At the PET-OMat-S (machine-learned potential) level, Sb_{Ir} in cubic IrCaBa₂O₆ (Fm3̄m) (1-in-4 replacement) (remark: not the ground state) shows a substitutional energy of -2.4 eV.